## reaction TiCl(NH2)2(g) + e⁻ → TiCl(NH2)⁻(g) + NH2(g)
B2GP-PLYP-D3(BJ)//ωB97X-D3(BJ) results
remark: not checked against measurements; spin-contaminated
0 K thermochemical limit for the reaction: 3.35 eV

## amorphous SiO2 with 4.1 OH/nm², reaction O-H* + Hf(MeCp)2Me(OMe) → O-Hf(MeCp)2Me* + MeOH (Hf(MeCp)2Me(OMe) = methoxo(methyl)bis(methylcyclopentadienyl)hafnium) at a full inhibitor layer of bis(dimethylamino)dimethylsilane (bound by SiMe2(NMe2)2 + H* → SiC4H12N* + C2H7N; 2.1 per nm²), less one molecule per cell,, 1.45 nm² surface unit cell, gas-phase pressure of 10 Pa
transition-state theory on optB88-vdW//r2SCAN+rVV10 results
remark: not checked against measurements; one patch of a glass that a learned potential made; the reference layer relaxed to a lower form; the slab has a lower form; with estimated vibrations
Arrhenius activation energy Ea with the adsorbed state as initial state, T = 250 °C: 0.77 eV
base-10 logarithm of the unimolecular rate constant from the adsorbed state in s⁻¹ at 250 °C: 3.7
log10 of the backward rate constant (s⁻¹) at 250 °C: 11.5
lg of the reactive collision probability at the surface at 250 °C: -4.1

## the reaction C2H2* → CHC* + H* on Al-terminated θ-CuAl2(001)
harmonic transition-state theory on RPBE//rev-vdW-DF2 results
base-10 logarithm of the forward reaction rate constant in s⁻¹ at 200 °C: -2.0
base-10 logarithm of the forward reaction rate constant in s⁻¹ at 300 °C: 0.8
base-10 logarithm of the forward reaction rate constant in s⁻¹ at 400 °C: 2.7
common logarithm of the reaction probability per molecule striking the surface from the gas at 300 °C: -1.2

## α-GaN, copper dopant on a gallium site (CuGa), charge 0, spin 1, about Cs symmetry, nucleus: Cu with 4 N at 1.96 to 1.99 Å, part of the defect and with the most spin
DD-PBE0 on HSE06 geometries results
remark: transition-metal guests' couplings missed their lab check; much of the isotropic part may be the PAW potential's error; the orbital term is left out, and may be large
A_iso(⁶³Cu): -216 MHz

## amorphous InGaZnO4, O atom (bonded to 2 In and 2 Zn; 3.84 Å from the defect) at an O vacancy (charge +2; the missing O was bonded to 1 In, 1 Ga and 2 Zn; nearest metals Zn at 2.2 Å, Zn at 2.4 Å, In at 2.4 Å, Ga at 3.0 Å and In at 3.6 Å)
LAK on r2SCAN geometries results
remark: such values missed their lab check; a learned potential made the glass; includes a lasting rearrangement of the glass
C_Q (e²qQ/h) of ¹⁷O: 2.15 MHz

## substitutional titanium (Ti_In) with additional hydrogen near the a-HfO2/a-In3GaZn2O8 heterointerface, 3.1 Å deep in a-In3GaZn2O8, measured from interface 1
HSE results
remark: one site in one model; not checked against measurements
passivation reaction energy referenced to H2 molecules, with the Fermi level at mid-gap of amorphous In3GaZn2O8 (negative = exothermic): -1.45 eV

## 5-atom Sn cluster on the bare, p(2×2)-reconstructed Si(100) surface with buckled dimers, lowest-energy geometry found, no chemical reaction with the support
rev-vdW-DF2 results
remark: the same calculation in r2SCAN+rVV10 missed its lab check; the program warned about an electronic state; the flat form isn't level
Eb = (E_slab + n E_atom − E_cluster/slab)/n: 3.71 eV

## pair of neutral B and V atoms in vacuum, vs. Ecm, classical scattering on the repulsive part of V(r), lowest state found
scalar-relativistic r2SCAN results
remark: not checked against measurements
momentum-transfer cross section at 100 eV: 1.80 Å²
momentum-transfer cross section at 300 eV: 1.01 Å²
momentum-transfer cross section at 1000 eV: 0.422 Å²
momentum-transfer cross section at 3000 eV: 0.166 Å²

## clean (-111) surface of monoclinic ZrO2, recoil ejection of O from the surface, outward normal impulse on the oxygen atom, bound to the surface via 3 zirconium neighbors and recessed 0.45 Å from the highest atom, recoil energy 10.53 eV, one trajectory in a 1.33 nm² cell at 0 K
r2SCAN molecular dynamics results
PE gain (t = 56.19 fs): 9.04 eV
PE gain (t = 70.68 fs): 9.19 eV

## O⁻ + SBr⁺ ion-pair channel of gas-phase SOBr under electron impact
ωB97M-V//ωB97X-D3(BJ) results
remark: not checked against measurements
0 K thermochemical limit for the reaction: 12.55 eV

## monoclinic HfO2 (space group P2_1/c, #14), hafnium self-interstitial (Hf_i), charge +1, spin 1/2, about C1 symmetry, nucleus: O with 5 Hf at 2.15 to 2.47 Å and 1 O at 2.43 Å, 2.47 Å from the atom with the most spin
PBEsol on HSE06 geometries results
isotropic ¹⁷O HFCC: -16.4 MHz
uniaxial hyperfine constant b of the oxygen-17 nucleus (A∥ = a + 2b): -1.60 MHz
¹⁷O CQ: -2.16 MHz
net spin within the atom's Voronoi cell: 0.018 electrons

## gas-phase reaction PCl2(OMe) → PCl2 + OMe
CCSD(T)//PBE0-D3(BJ) results
remark: not checked against measurements
BDE at 298 K: 366.9 kJ mol⁻¹

## alpha-Al2O3 (space group R-3c), Ga migration by the interstitial mechanism, path: the lowest for long-range travel, charge +3
HSE results
remark: a rival form or path lies close; not checked against measurements
lowest principal value of the elastic dipole difference, saddle point minus orientation-averaged ground state (positive = expansive): -6.1 eV
ΔP2 (ΔP1 ≤ ΔP2 ≤ ΔP3), principal values of the saddle-point elastic dipole minus the orientation-averaged ground-state dipole, positive = expansive: 6.9 eV
largest eigenvalue of ΔPij = Pij(saddle) − ⟨Pij(ground state)⟩ averaged over orientations (positive for lattice expansion): 30.2 eV

## uncovered Pt(111) substrate, one impact of a neutral 4 eV Xe atom, polar angle of incidence 45°, impact parameters of 1.30 Å and 0.93 Å with respect to two first-layer Pt atoms, surface temperature 0 K, evaluated when the force on the projectile peaks
RPBE on r2SCAN geometries results
remark: not checked against measurements; one trajectory, not a mean
potential energy with respect to the substrate at rest and the projectile at infinite separation: 2.51 eV

## gas-phase dissociation PhCN⁺ → C7H4N⁺ (SMILES N#Cc1[c]cccc1) + H, parent molecule: benzonitrile
ωB97M-V//ωB97X-D3(BJ) results
remark: not checked against measurements
dissociation energy (T = 0 K): 4.23 eV

## clean 2×1-reconstructed Si(001) surface with one Sn atom at the nearest like surface site to which the reaction site is not bonded, reaction GeH4(g) → GeH3* + H* (dissociative adsorption) at the two atoms of one dimer (bare Si and bare Si), 2.36 nm² surface cell
r2SCAN+rVV10 results
remark: this method missed its lab check on barriers
forward reaction barrier from the adsorbed state: 0.34 eV
ΔETS with reactants at infinite separation as reference: -0.07 eV
reverse barrier: 2.27 eV

## gas-phase dissociation CHF=CH → CHF + CH, parent molecule: 2-fluorovinyl radical
ωB97M-V//ωB97X-D3(BJ) results
remark: not checked against measurements
BDE at 0 K: 6.31 eV

## clean TiN (100) facet, reaction [C4H10O3Si]H* + Ru(EtCp)2 → [C4H10O3Si]Ru(EtCp)* + EtCpH (Ru(EtCp)2 = bis(ethylcyclopentadienyl)ruthenium) at a full inhibitor layer of butyltrihydroxysilane (bound by Si(nBu)(OH)3 → SiC4H11O3* + ½ H2; 5.6 per nm²), less one molecule per cell,, 1.78 nm² surface unit cell, gas-phase pressure of 10 Pa
transition-state theory on optB88-vdW//r2SCAN+rVV10 results
remark: not checked against measurements; from a constrained structure, not a true saddle; the final products' energy is unknown; with estimated vibrations
base-10 logarithm of the per-site net rate in s⁻¹ at 150 °C, assuming no competing reactions: -62.3
base-10 logarithm of the per-site net rate in s⁻¹ at 250 °C, assuming no competing reactions: -50.6
base-10 logarithm of the per-site net rate in s⁻¹ at 350 °C, assuming no competing reactions: -42.6

## GaAs (F-43m) with S on 6.25% of the As sites (1.4×10²¹ cm⁻³), periodic array of neutral dopants, at the undoped r2SCAN lattice, no spin-orbit coupling
HSE06 on r2SCAN geometries results
remark: not checked against measurements
dopant scattering strength for electrons 0.41 eV from the band edge at scattering vector 1.11 Å⁻¹, as rms matrix element times cell volume: 55 eV Å³

## atomic carbon on the Si-terminated (011) face of PtSi (axes b < a < c), surface cell area 1.58 nm²
rev-vdW-DF2 results
remark: not checked against measurements; the surface itself rearranges
average formation energy per adsorbate at a coverage of 10.1 nm⁻², relative to gas-phase CH4 and H2: 3.26 eV

## cleavage of the Si–O bond in Si(OSiH3)2(CH3)-OSiH3, a molecular model of low-k organosilicate glass, by aqueous HCl, 3 extra explicit H2O, [preassociated etchant] = 1 M, direct route, no adduct
r2SCAN-D4/SMD//B3LYP-D4 results
remark: this method missed its lab check
Gibbs free energy barrier at 25 °C (largest rise from the reactants or any preceding minimum): 101.2 kJ mol⁻¹
log10 of the pseudo-first-order Eyring rate constant per bond in s⁻¹ at 25 °C and 1 mol/L preassociated etchant: -4.9

## Al in place of one Si atom 4.5 Å below the Si-terminated CoSi2(111) surface
BEEF-vdW on rescaled rev-vdW-DF2 geometries results
remark: the same calculation in rev-vdW-DF2 missed its lab check on pure metals; the thin clean slab is slightly more stable with its upper planes slid
substitution energy of Al for Si relative to bulk Al and bulk Si: 0.11 eV
energy of segregation from the corresponding site 6.1 Å deep to this site (negative if favorable): 0.01 eV

## 180° DW on (010) in o-Hf0.5Zr0.5O2 (Pca21), with the tetragonal pattern kept and the polar layers in register, cations ordered in planes that alternate along c
GGA-PBEsol results
remark: not checked against measurements
DW energy: 351.4 mJ/m²
areal energy barrier for the whole domain wall to move by one step, oxygen not leaving its cation tetrahedron: 38.2 mJ/m²
polarisation jump ΔP across the wall, oxygen not leaving its cation tetrahedron: 108.8 μC cm⁻²

## layered hexagonal AlN doped with 8.33 cat% La, held flat, εxx = εyy = +1% referred to the wurtzite phase's (0001) plane, one SQS realization, Al44La4N48
GGA-PBEsol results
remark: not checked against measurements
ΔE vs. wurtzite film: 344.2 meV per formula unit

## gaseous ReOCl, name: chlorooxorhenium
ωB97M-V without VV10//ωB97X-D3(BJ) results
remark: not checked against measurements
rotationally averaged electronic polarisability in the static limit: 9.12 Å3

## Ta2O5 with an amorphous structure, reaction Ta-O + H2O → Ta-OH + H-O of one molecule with one Ta-O bond, for one 1.92 Å Ta–O bond selected for low product energy, attacked Ta coordinated by 6 O, leaving O by 2 Ta, Ta–O–Ta angle 143°
PBE0-D3(BJ) on r2SCAN+rVV10 geometries results
remark: a learned potential made the glass; the attacked bond doesn't fully break
calculated transition-state band gap at Γ: 5.55 eV
calculated Γ-point band gap of the product supercell: 5.56 eV

## bare (110) face of tungsten, MoOCl4 adsorbed on a full inhibitor layer of butylphosphonic acid (bound by BuPO3H2 → PC4H10O3* + ½ H2; 5.4 per nm²), 1.48 nm² supercell
rev-vdW-DF2//r2SCAN+rVV10 results
remark: not checked against measurements; the adsorbed precursor is ionized, so this holds only at about one per cell
non-dissociative adsorption energy (negative if bound): -1.95 eV

## BOC(CF3)(CHC(CF3)(O))/Cu(111)
r2SCAN+rVV10//rev-vdW-DF2 results
remark: the same calculation in rev-vdW-DF2 missed its lab check
formation energy with respect to gaseous BH3, H2O, CH4, HF and H2: 9.06 eV

## SiH2CH3(a) → SiHCH3(a) + H(a) on CoSi(100)-Co/Si
rev-vdW-DF2 results
remark: not checked against measurements
reaction energy for separately adsorbed reactants and products: -0.05 eV

## interstitial Bi atom in fluorinated silicate glass (SiOF) containing 7% F, most stable site in each amorphous cell, cell-averaged
HSE06 on r2SCAN geometries results
remark: not checked against measurements; the glass is a bond-switching model
(3+/2+) CTL above the VBM: 0.78 eV
(2+/+) CTL above the VBM: 2.44 eV
(+/0) CTL above the VBM: 4.03 eV
(0/-) CTL above the VBM: 6.66 eV

## a-InGaZnO (In:Ga:Zn = 4:2:3), Ga atom (bonded to 5 O; 3.95 Å from the defect) at an O vacancy (charge +2; the missing O was bonded to 2 In, 1 Ga and 1 Zn; nearest metals Zn at 1.8 Å, Ga at 2.5 Å, In at 2.6 Å, In at 2.7 Å and Zn at 3.5 Å)
HSE06 on r2SCAN geometries results
remark: such values missed their lab check; a learned potential made the glass; the structure isn't a minimum in HSE06
⁷¹Ga QCC (C_Q): 17.9 MHz

## gas-phase dissociative ionization e⁻ + Nb(OEt)3 → Nb(OEt)2⁺ + OEt + 2 e⁻
ωB97M-V//ωB97X-D3(BJ) results
remark: not checked against measurements; a structure keeps a stray imaginary mode
0 K thermochemical limit for the reaction: 10.65 eV